{"compound": "CaHf4N6", "space_group": "Cmcm", "method": "r²SCAN", "distance to the convex hull [meV per atom]": 0.0, "atomisation energy per atom [eV atom⁻¹]": 6.98, "calculated density [g cm⁻³]": 10, "formation energy per atom including spin-orbit coupling [eV atom⁻¹]": -1.863}
{"compound": "TaRh3Zn2", "space_group": "Cmmm", "method": "r²SCAN", "average atomic basin volume of tantalum from Bader analysis [Å3]": 12.2, "average atomic basin volume of rhodium from Bader analysis [Å3]": 16.9, "average atomic basin volume of zinc from Bader analysis [Å3]": 11.1}
{"compound": "SnP₃O₉", "space_group": "#149", "method": "r²SCAN", "formation energy from the elements [eV atom⁻¹]": -2.14}
{"compound": "Y2MnRh4Ge3", "space_group": "P-4m2", "method": "r²SCAN", "largest sphere-integrated spin magnetic moment [μ_B]": 3.66}
{"compound": "Ba₃SeS₂", "space_group": "#15", "method": "r²SCAN+rVV10", "formation energy from the elements [eV atom⁻¹]": -2.42}
{"compound": "LaBiSe", "space_group": "#139", "method": "r²SCAN+rVV10", "intensity reflection coefficient at 450 nm [%]": 35, "intensity reflection coefficient at 550 nm [%]": 38, "intensity reflection coefficient at 633 nm [%]": 32, "intensity reflection coefficient at 650 nm [%]": 34}
{"compound": "K₂ScNpTe₄", "space_group": "#10", "method": "HSE06", "computed bandgap energy [eV]": 1.44}
{"compound": "OsBr₅", "space_group": "#2", "method": "r²SCAN+rVV10", "[110]-direction electron mass [mₑ]": 2.6, "m_e* at 7° from [011] [mₑ]": 21, "m_e* at 20° from [11̄1] [mₑ]": 41}
{"compound": "MgGa₃Sn", "space_group": "#59", "method": "r²SCAN", "atomic volume [Å³ per atom]": 21.0}
{"compound": "KSnH3", "space_group": "P21/m", "method": "r²SCAN", "distance to the convex hull [meV per atom]": 46, "atomisation energy per atom [eV atom⁻¹]": 2.34, "calculated density [g cm⁻³]": 2.79, "formation energy per atom including spin-orbit coupling [eV atom⁻¹]": -0.114}
{"compound": "Sr₃TaAs₃O", "space_group": "#62", "method": "r²SCAN+rVV10", "mean net atomic charge of Sr from Bader analysis [e]": 1.48, "mean net atomic charge of Ta from Bader analysis [e]": 1.75, "mean net atomic charge of As from Bader analysis [e]": -1.62, "mean net atomic charge of O from Bader analysis [e]": -1.33}
{"compound": "HgAlSe2", "space_group": "I4/mcm", "method": "HSE06", "computed band gap including spin-orbit coupling [eV]": 0.00}